Simulation summary

Calculations on a K atom occupying a Sr lattice site in CoO6Sr2Ta (Fm-3m) (1 in every 8 substituted) with PBEsol+SOC yield a total spin moment per cell of 0.981 Bohr magnetons, a maximum local spin moment of 0.188 Bohr magnetons and a largest orbital moment magnitude on any atom of 0.030 Bohr magnetons.
With r2SCAN, we obtain for a Se atom occupying a Br lattice site (site 2 of 3) in ordered Cs0.25Rb0.25Li0.5Br (Amm2) (1 in every 16 substituted) a total spin moment per cell of 1 Bohr magnetons and a maximum local spin moment of 0.624 Bohr magnetons.
With PBEsol+D3(BJ), we obtain for a Cs atom occupying a Ba lattice site (6-fold site) in Ba3O6Se (R-3) (1 in every 9 substituted) a total spin moment per cell of 0.988 Bohr magnetons and a maximum local spin moment of 0.090 Bohr magnetons.
Calculations on Pb substituting for In (site 1 of 2) in Ag2In2SiSe6 (Cc) (1 in 8) with r2SCAN yield a total spin moment per cell of 1 Bohr magnetons and a maximum local spin moment of 0.197 Bohr magnetons.